DFT results

formula & case & method & remark & Bader charge of the attacked La [e] & Bader charge of the leaving O [e] & Bader charge of the molecule's O [e] & Bader charge of the transferred H [e] \\
\hline
amorphous-phase La$_2$Si$_2$O$_7$ & reaction La-O + H2O → La-OH + H-O of one molecule with one La-O bond, at one 2.43 Å bond picked as typical, with the attacked La bonded to 8 O, and the leaving O to 1 Si and 2 La at angles of 108° and 157° to the bond, at the transition state & r²SCAN+rVV10 & a learned potential made the glass; other bonds change too & 2.22 & -1.52 & -1.31 & 0.64 \\